Relaxed structures from a DFT study of Zr on Si's site at the 30° Shockley partial in Si (Fd-3m)

They can include metastable forms and reference structures, such as a clean host or a free molecule. Learned potentials proposed many of the starting structures, and made any amorphous part.

The defect in the dipole's cell (Si575Zr), relaxed in r2SCAN:
576
Lattice="20.5541 -18.8822 0.9265 19.5229 18.8822 -0.7957 0 0 15.3992" pbc="T T T"
Si 11.993 9.029 -0.32
Si 27.57 9.819 -0.266
Si 16.502 5.887 -0.153
Si 25.387 6.668 -0.165
Si 25.365 9.017 -0.182
Si 14.23 9.82 -0.213
Si 14.249 12.191 -0.205
Si 16.553 3.532 -0.083
Si 23.231 3.527 -0.057
Si 23.177 5.88 -0.119
Si 18.727 6.667 -0.122
Si 18.707 9.024 -0.143
Si 20.931 9.805 -0.136
Si 20.939 12.162 -0.113
Si 23.159 12.947 -0.136
Si 16.494 12.96 -0.131
Si 16.547 15.321 -0.07
Si 23.194 15.304 -0.074
Si 21.022 2.739 -0.039
Si 18.792 16.108 -0.034
Si 12.382 -0.412 0.14
Si 18.919 -0.398 0.084
Si 14.553 0.389 0.069
Si 21.125 0.385 0.069
Si 12.423 -2.779 0.264
Si 25.744 -2.761 0.273
Si 28.083 -6.674 0.411
Si 10.289 -6.036 0.433
Si 10.285 -3.728 0.433
Si 30.321 -5.858 0.516
Si 30.324 -3.476 0.472
Si 8.05 -6.73 0.551
Si 5.878 -2.773 0.665
Si 32.589 -2.704 0.802
Si 5.957 -0.393 0.838
Si 3.794 0.408 0.923
Si 39.524 -0.404 1.034
Si 37.321 0.398 1.06
Si 32.789 -0.349 1.199
Si 4.066 2.761 1.154
Si 6.334 3.526 1.239
Si 6.378 5.89 1.317
Si 33.114 3.614 1.42
Si 33.133 5.952 1.476
Si 8.627 6.643 1.519
Si 10.877 9.832 1.582
Si 9.187 -0.625 1.713
Si 10.953 2.693 1.68
Si 30.905 2.894 1.692
Si 13.139 5.879 1.68
Si 28.682 6.765 1.65
Si 15.357 9.031 1.725
Si 28.679 9.091 1.653
Si 13.177 3.516 1.763
Si 26.544 3.548 1.815
Si 19.844 5.881 1.813
Si 26.501 5.903 1.757
Si 15.369 6.669 1.755
Si 22.062 6.663 1.806
Si 22.038 9.016 1.787
Si 17.59 9.81 1.777
Si 24.255 9.799 1.753
Si 24.254 12.148 1.773
Si 17.606 12.17 1.796
Si 19.836 12.952 1.819
Si 17.682 2.745 1.866
Si 24.346 2.745 1.875
Si 19.9 3.527 1.875
Si 19.886 15.309 1.882
Si 22.113 16.104 1.872
Si 15.599 -0.399 2.043
Si 22.248 -0.404 2.003
Si 28.812 -0.386 1.996
Si 11.248 0.367 2.036
Si 17.805 0.392 2.007
Si 24.441 0.39 1.985
Si 17.96 -16.12 2.078
Si 20.187 -15.324 2.066
Si 20.239 -12.966 2.144
Si 20.173 -3.539 2.119
Si 15.727 -2.752 2.129
Si 22.388 -2.757 2.129
Si 15.822 -12.156 2.197
Si 22.469 -12.183 2.163
Si 15.822 -9.807 2.227
Si 22.485 -9.823 2.196
Si 18.038 -9.027 2.19
Si 24.718 -9.046 2.245
Si 18.014 -6.674 2.18
Si 24.706 -6.685 2.227
Si 13.572 -5.901 2.242
Si 20.23 -5.893 2.172
Si 13.528 -3.549 2.192
Si 26.897 -3.535 2.235
Si 26.937 -5.899 2.308
Si 9.17 -2.884 2.325
Si 29.121 -2.715 2.319
Si 30.876 0.62 2.254
Si 29.201 -9.858 2.405
Si 11.388 -9.056 2.351
Si 11.376 -6.72 2.372
Si 31.452 -6.671 2.468
Si 6.942 -5.956 2.496
Si 6.96 -3.618 2.54
Si 33.698 -5.904 2.644
Si 33.741 -3.538 2.704
Si 7.256 0.363 2.692
Si 36.01 -2.773 2.794
Si 2.722 -0.408 2.835
Si 0.534 0.398 2.87
Si 36.283 -0.415 2.993
Si 34.116 0.388 3.045
Si 7.479 2.703 3.148
Si 34.2 2.765 3.288
Si 32.029 6.721 3.422
Si 9.749 3.43 3.535
Si 9.755 5.821 3.477
Si 11.995 9.024 3.533
Si 29.793 3.727 3.581
Si 29.788 6.036 3.561
Si 11.99 6.644 3.579
Si 14.234 9.808 3.64
Si 27.572 9.836 3.599
Si 14.322 2.737 3.731
Si 27.657 2.769 3.736
Si 16.496 5.887 3.7
Si 23.179 5.885 3.734
Si 18.724 6.666 3.73
Si 25.388 6.679 3.686
Si 18.706 9.024 3.708
Si 25.366 9.029 3.672
Si 20.931 9.807 3.716
Si 14.258 12.174 3.652
Si 20.943 12.165 3.736
Si 23.167 12.949 3.714
Si 16.499 12.95 3.725
Si 21.025 2.742 3.813
Si 16.548 3.528 3.771
Si 23.232 3.532 3.794
Si 16.555 15.309 3.79
Si 23.213 15.307 3.773
Si 18.794 16.103 3.821
Si 18.945 -0.397 3.93
Si 25.519 -0.403 3.94
Si 21.144 0.389 3.919
Si 27.691 0.4 3.887
Si 21.28 -16.118 3.98
Si 16.885 -15.315 4.029
Si 23.521 -15.324 4.012
Si 19.054 -2.75 4.033
Si 12.229 -0.427 4.047
Si 14.443 0.388 3.951
Si 16.918 -12.959 4.102
Si 23.578 -12.965 4.09
Si 19.138 -12.174 4.077
Si 19.145 -9.817 4.11
Si 21.369 -9.036 4.117
Si 21.349 -6.679 4.105
Si 16.902 -5.892 4.106
Si 23.574 -5.902 4.136
Si 16.847 -3.54 4.055
Si 23.522 -3.545 4.075
Si 12.416 -2.772 4.123
Si 25.741 -2.751 4.12
Si 25.82 -12.191 4.159
Si 12.509 -9.83 4.244
Si 25.844 -9.824 4.183
Si 14.714 -9.027 4.162
Si 14.692 -6.678 4.155
Si 28.084 -9.045 4.301
Si 28.093 -6.665 4.256
Si 10.244 -5.909 4.293
Si 10.225 -3.549 4.299
Si 30.346 -3.457 4.296
Si 8.04 -6.707 4.414
Si 30.331 -5.846 4.352
Si 5.917 -2.795 4.509
Si 32.636 -2.74 4.63
Si 6.13 -0.432 4.629
Si 3.921 0.389 4.731
Si 30.941 0.615 4.724
Si 33.004 -0.406 4.948
Si 39.525 -0.411 4.916
Si 37.346 0.396 4.955
Si 4.084 2.752 4.994
Si 6.347 3.516 5.073
Si 33.142 3.613 5.241
Si 6.387 5.885 5.158
Si 33.144 5.951 5.318
Si 30.943 2.866 5.399
Si 8.632 6.642 5.363
Si 10.876 9.839 5.429
Si 10.924 2.68 5.545
Si 13.129 5.868 5.535
Si 28.692 6.74 5.514
Si 28.685 9.073 5.51
Si 13.161 3.501 5.618
Si 26.501 5.902 5.606
Si 15.362 6.662 5.609
Si 15.355 9.026 5.581
Si 22.037 9.017 5.64
Si 17.589 9.806 5.63
Si 24.252 9.797 5.608
Si 24.248 12.146 5.631
Si 28.999 -0.356 5.723
Si 17.688 2.747 5.716
Si 24.346 2.744 5.726
Si 19.905 3.529 5.728
Si 26.543 3.549 5.655
Si 19.846 5.883 5.665
Si 22.063 6.664 5.659
Si 17.609 12.165 5.651
Si 19.84 12.951 5.67
Si 19.892 15.309 5.733
Si 22.121 16.106 5.717
Si 17.827 0.394 5.837
Si 17.968 -16.118 5.932
Si 20.192 -15.318 5.92
Si 15.632 -0.399 5.853
Si 22.242 -0.404 5.868
Si 24.435 0.39 5.853
Si 20.24 -12.961 5.994
Si 15.83 -12.154 6.042
Si 22.469 -12.175 6.015
Si 22.489 -9.815 6.045
Si 18.04 -9.026 6.041
Si 18.014 -6.673 6.033
Si 20.23 -5.892 6.024
Si 13.534 -3.554 6.041
Si 20.174 -3.538 5.97
Si 15.731 -2.753 5.972
Si 22.389 -2.757 5.98
Si 11.091 0.348 5.987
Si 15.825 -9.805 6.076
Si 24.722 -9.036 6.095
Si 24.716 -6.673 6.074
Si 13.576 -5.906 6.084
Si 26.921 -3.514 6.072
Si 29.158 -2.692 6.146
Si 11.388 -9.063 6.173
Si 11.379 -6.727 6.171
Si 26.951 -5.882 6.151
Si 29.204 -9.857 6.251
Si 31.449 -6.661 6.316
Si 9.142 -2.872 6.305
Si 6.933 -5.954 6.363
Si 6.941 -3.618 6.427
Si 33.701 -5.915 6.496
Si 33.751 -3.555 6.558
Si 36.012 -2.774 6.649
Si 2.779 -0.406 6.645
Si 7.089 0.392 6.646
Si 0.587 0.397 6.702
Si 36.246 -0.412 6.861
Si 34.072 0.411 6.892
Si 9.141 -0.62 6.959
Si 7.448 2.722 7.018
Si 34.19 2.77 7.132
Si 9.747 5.828 7.331
Si 32.035 6.722 7.264
Si 9.733 3.44 7.392
Si 29.848 3.582 7.391
Si 29.83 5.931 7.388
Si 11.985 6.649 7.43
Si 11.993 9.029 7.382
Si 27.57 9.819 7.448
Si 25.39 6.665 7.54
Si 25.365 9.016 7.524
Si 14.232 9.813 7.494
Si 14.255 12.182 7.513
Si 14.333 2.736 7.577
Si 27.672 2.768 7.57
Si 16.552 3.533 7.62
Si 23.241 3.526 7.649
Si 16.5 5.89 7.551
Si 23.179 5.88 7.587
Si 18.726 6.669 7.581
Si 18.705 9.026 7.561
Si 20.929 9.807 7.568
Si 20.937 12.164 7.592
Si 23.156 12.949 7.568
Si 16.498 12.954 7.576
Si 16.555 15.313 7.647
Si 23.191 15.306 7.63
Si 25.634 -0.398 7.745
Si 27.843 0.422 7.652
Si 21.029 2.74 7.667
Si 18.799 16.107 7.672
Si 21.291 -16.118 7.827
Si 12.379 -0.411 7.841
Si 18.922 -0.398 7.792
Si 14.55 0.389 7.771
Si 21.13 0.386 7.779
Si 16.882 -15.317 7.879
Si 23.531 -15.326 7.854
Si 23.583 -12.966 7.934
Si 19.138 -12.173 7.928
Si 16.842 -3.536 7.906
Si 23.534 -3.538 7.919
Si 19.05 -2.751 7.884
Si 16.918 -12.96 7.95
Si 25.825 -12.196 8.003
Si 19.148 -9.816 7.96
Si 25.847 -9.827 8.029
Si 14.71 -9.03 8.011
Si 21.372 -9.033 7.967
Si 14.684 -6.681 8.007
Si 21.356 -6.676 7.953
Si 16.894 -5.89 7.956
Si 23.582 -5.896 7.983
Si 12.422 -2.778 7.965
Si 25.76 -2.749 7.96
Si 12.497 -9.815 8.091
Si 28.086 -9.044 8.148
Si 28.093 -6.663 8.103
Si 10.287 -6.034 8.135
Si 10.283 -3.725 8.135
Si 30.341 -3.444 8.144
Si 30.329 -5.838 8.204
Si 8.049 -6.729 8.261
Si 5.874 -2.771 8.37
Si 32.633 -2.763 8.479
Si 5.95 -0.39 8.545
Si 3.785 0.408 8.632
Si 33.021 -0.44 8.786
Si 39.556 -0.407 8.751
Si 37.367 0.396 8.795
Si 4.064 2.762 8.856
Si 6.332 3.527 8.939
Si 6.377 5.891 9.016
Si 33.149 3.597 9.103
Si 33.145 5.939 9.16
Si 8.626 6.645 9.217
Si 30.952 2.835 9.303
Si 28.715 6.703 9.331
Si 28.695 9.048 9.347
Si 10.874 9.842 9.279
Si 9.184 -0.623 9.414
Si 31.035 0.518 9.383
Si 10.951 2.694 9.38
Si 13.137 5.88 9.381
Si 15.355 9.033 9.434
Si 13.175 3.517 9.463
Si 26.579 3.532 9.512
Si 19.845 5.881 9.515
Si 26.518 5.889 9.457
Si 15.367 6.67 9.459
Si 22.062 6.663 9.508
Si 22.038 9.016 9.49
Si 17.588 9.812 9.482
Si 24.254 9.798 9.455
Si 24.253 12.147 9.475
Si 17.603 12.172 9.506
Si 19.833 12.954 9.524
Si 28.892 -0.395 9.62
Si 17.683 2.744 9.567
Si 24.373 2.739 9.578
Si 19.901 3.526 9.576
Si 19.883 15.311 9.592
Si 22.109 16.106 9.578
Si 15.598 -0.4 9.744
Si 22.29 -0.403 9.698
Si 11.245 0.367 9.737
Si 17.803 0.391 9.709
Si 24.505 0.385 9.667
Si 17.968 -16.117 9.782
Si 20.193 -15.321 9.767
Si 20.243 -12.963 9.843
Si 20.18 -3.536 9.816
Si 15.726 -2.754 9.829
Si 22.4 -2.757 9.825
Si 15.83 -12.158 9.892
Si 22.472 -12.18 9.862
Si 15.825 -9.809 9.923
Si 22.489 -9.82 9.894
Si 18.04 -9.026 9.888
Si 24.721 -9.043 9.943
Si 18.017 -6.673 9.878
Si 24.711 -6.68 9.923
Si 13.572 -5.905 9.94
Si 20.234 -5.891 9.87
Si 13.527 -3.552 9.891
Si 26.91 -3.531 9.921
Si 11.391 -9.063 10.046
Si 26.945 -5.896 10.002
Si 9.168 -2.883 10.026
Si 29.143 -2.724 10.018
Si 29.201 -9.855 10.103
Si 11.376 -6.725 10.069
Si 31.447 -6.657 10.168
Si 6.941 -5.955 10.201
Si 6.96 -3.617 10.244
Si 33.694 -5.894 10.355
Si 33.729 -3.528 10.435
Si 7.255 0.365 10.393
Si 36.001 -2.762 10.5
Si 2.715 -0.407 10.551
Si 0.524 0.397 10.599
Si 36.264 -0.404 10.704
Si 34.075 0.368 10.781
Si 7.478 2.705 10.848
Si 34.197 2.75 10.99
Si 32.055 6.711 11.115
Si 9.748 3.432 11.235
Si 9.753 5.823 11.177
Si 11.991 9.03 11.232
Si 29.859 3.665 11.297
Si 29.825 5.99 11.258
Si 11.988 6.649 11.278
Si 14.228 9.819 11.346
Si 27.582 9.813 11.289
Si 14.32 2.736 11.429
Si 16.495 5.885 11.4
Si 23.186 5.88 11.431
Si 18.722 6.666 11.43
Si 25.397 6.67 11.383
Si 18.706 9.024 11.409
Si 25.371 9.021 11.368
Si 20.93 9.807 11.415
Si 14.245 12.189 11.365
Si 20.943 12.165 11.437
Si 23.166 12.95 11.414
Si 16.488 12.962 11.43
Si 21.032 2.74 11.509
Si 27.678 2.751 11.457
Si 16.546 3.527 11.47
Si 23.242 3.525 11.49
Si 16.535 15.323 11.501
Si 23.214 15.308 11.474
Si 18.779 16.107 11.528
Si 18.958 -0.397 11.624
Si 25.549 -0.437 11.645
Si 14.44 0.386 11.65
Si 21.163 0.387 11.609
Si 27.729 0.365 11.607
Si 21.274 -16.118 11.686
Si 16.878 -15.315 11.73
Si 23.517 -15.325 11.715
Si 19.058 -2.751 11.73
Si 12.228 -0.429 11.746
Si 16.92 -12.957 11.802
Si 23.575 -12.966 11.791
Si 19.139 -12.173 11.776
Si 19.147 -9.816 11.809
Si 21.37 -9.036 11.816
Si 21.351 -6.679 11.803
Si 16.904 -5.893 11.804
Si 23.578 -5.906 11.834
Si 16.849 -3.54 11.753
Si 23.526 -3.549 11.772
Si 12.416 -2.774 11.822
Si 25.757 -2.783 11.823
Si 25.817 -12.193 11.859
Si 12.509 -9.837 11.939
Si 25.841 -9.827 11.883
Si 14.716 -9.031 11.859
Si 14.693 -6.681 11.852
Zr 30.324 0.959 11.87
Si 28.081 -9.048 12
Si 28.086 -6.67 11.957
Si 10.245 -5.914 11.991
Si 10.226 -3.553 11.997
Si 30.336 -3.457 12.018
Si 8.046 -6.723 12.107
Si 30.318 -5.843 12.054
Si 5.917 -2.792 12.21
Si 32.589 -2.65 12.321
Si 6.131 -0.431 12.331
Si 3.923 0.39 12.436
Si 39.477 -0.406 12.638
Si 32.676 -0.264 12.561
Si 37.279 0.395 12.691
Si 4.083 2.753 12.695
Si 6.346 3.517 12.773
Si 33.176 3.671 12.945
Si 6.385 5.885 12.858
Si 33.172 5.99 13.025
Si 8.631 6.643 13.063
Si 10.873 9.842 13.129
Si 10.925 2.68 13.244
Si 13.128 5.869 13.233
Si 28.705 6.707 13.215
Si 28.693 9.049 13.198
Si 31.011 2.972 13.301
Si 13.161 3.501 13.316
Si 26.506 5.893 13.305
Si 15.361 6.662 13.308
Si 15.354 9.026 13.279
Si 22.039 9.015 13.336
Si 17.588 9.808 13.328
Si 24.254 9.795 13.302
Si 24.25 12.144 13.326
Si 17.606 12.168 13.348
Si 17.688 2.744 13.411
Si 24.352 2.741 13.424
Si 19.904 3.526 13.421
Si 26.552 3.538 13.372
Si 19.847 5.881 13.36
Si 22.064 6.662 13.352
Si 19.838 12.953 13.368
Si 19.89 15.311 13.43
Si 22.119 16.106 13.416
Si 15.633 -0.401 13.548
Si 17.829 0.392 13.528
Si 17.947 -16.119 13.64
Si 20.176 -15.322 13.624
Si 22.256 -0.406 13.559
Si 24.457 0.388 13.559
Si 20.232 -12.966 13.697
Si 22.461 -12.181 13.716
Si 15.85 -12.126 13.743
Si 22.481 -9.824 13.746
Si 18.049 -9.014 13.74
Si 18.019 -6.665 13.732
Si 20.235 -5.888 13.723
Si 13.534 -3.557 13.739
Si 20.178 -3.535 13.668
Si 15.732 -2.755 13.67
Si 22.395 -2.758 13.679
Si 29.061 -0.411 13.688
Si 11.093 0.348 13.686
Si 15.836 -9.786 13.777
Si 24.713 -9.05 13.796
Si 24.702 -6.691 13.777
Si 13.577 -5.909 13.782
Si 26.9 -3.553 13.792
Si 11.391 -9.07 13.871
Si 11.38 -6.732 13.869
Si 26.933 -5.911 13.856
Si 29.125 -2.753 13.889
Si 29.201 -9.856 13.952
Si 31.44 -6.657 14.016
Si 9.145 -2.874 14.003
Si 6.936 -5.958 14.053
Si 6.944 -3.622 14.121
Si 33.677 -5.869 14.197
Si 33.702 -3.49 14.254
Si 2.773 -0.407 14.344
Si 7.096 0.393 14.343
Si 35.971 -2.749 14.351
Si 0.578 0.396 14.4
Si 36.068 -0.378 14.572
Si 33.825 0.428 14.586
Si 9.145 -0.622 14.657
Si 7.451 2.723 14.717
Si 34.149 2.772 14.851
Si 9.748 5.829 15.03
Si 32.031 6.728 14.973
Si 9.735 3.441 15.091
Si 29.81 5.975 15.14
Si 11.986 6.649 15.128
Si 29.814 3.645 15.178
Si 14.334 2.736 15.275
Si 27.658 2.758 15.295
Si 27.759 0.401 15.431
Si 21.286 -16.119 15.526
Si 25.575 -0.41 15.491
Si 16.854 -15.322 15.585
Si 23.527 -15.328 15.554
Si 23.579 -12.969 15.634
Si 19.13 -12.178 15.631
Si 16.842 -3.535 15.605
Si 23.522 -3.546 15.626
Si 19.05 -2.751 15.582
Si 16.908 -12.962 15.655
Si 25.822 -12.2 15.704
Si 19.144 -9.82 15.661
Si 25.842 -9.832 15.731
Si 14.711 -9.026 15.713
Si 21.367 -9.038 15.668
Si 14.684 -6.678 15.707
Si 21.35 -6.681 15.655
Si 16.895 -5.889 15.656
Si 23.575 -5.904 15.686
Si 12.496 -9.81 15.796
Si 28.081 -9.052 15.851
